| formula | case | functional | strain energy [meV/atom] | uniaxial tensile stress (negative in compression) [GPa] |
|---|---|---|---|---|
| CdI2-type VI₂ | ε = +3% along [1-100], all other strain components zero | MACE-MPA-0+D3(BJ) (machine-learned potential) | 5.854 | 1.901 |